Simulation summary

monoclinic ZrO₂ (space group #14), Mn-for-Zr substitution (Mn_Zr), μ_tot(q = +2) = 1 μB, μ_tot(q = +1) = 2 μB | r2SCAN (remark: the spin is unsure; may be a broken-symmetry spin state; one charge would lose its carrier to a band; from an extrapolated curve; such values missed their lab check) | reorganization energy in charge state +2, from the optimized geometry of charge state +1: 0.62 eV | mean number of phonons emitted (Huang–Rhys factor) on relaxing in charge state +2 from the charge +1 geometry: 15
4H-SiC, native C interstitial next to a Mg-for-Si substitution (Cᵢ–Mg_Si), quasi-cubic (k) Si site, total magnetic moment 0 μB for q = +2 and 1 μB for q = +1, metastable configuration for q = +1 | r2SCAN (remark: the same atoms are lower as another defect; such values missed their lab check) | reorganization energy in charge state +2, from the optimized geometry of charge state +1: 0.45 eV | mean number of phonons emitted (Huang–Rhys factor) on relaxing in charge state +2 from the charge +1 geometry: 8.3 | effective vibrational energy ħΩ of the charge +2 state along the +2/+1 configuration coordinate: 47 meV | reorganization energy in charge state +1, from the optimized geometry of charge state +2: 0.46 eV | mean number of phonons emitted (Huang–Rhys factor) on relaxing in charge state +1 from the charge +2 geometry: 8.5 | effective vibrational energy ħΩ of the charge +1 state along the +2/+1 configuration coordinate: 48 meV